| compound | system | theory | remark | shortest W-Ni distance [Å] | shortest W-Al distance [Å] | Bader charge of the W solute [e] | expansion normal to the boundary, relative to the clean one [Å] |
|---|---|---|---|---|---|---|---|
| W substituting for Al at the Σ9 (221)[1-10] symmetric tilt grain boundary in CsCl-type NiAl | 4.06 solute atoms per nm² | r²SCAN | a lower structure may exist | 2.45 | 2.69 | 0.09 | -0.06 |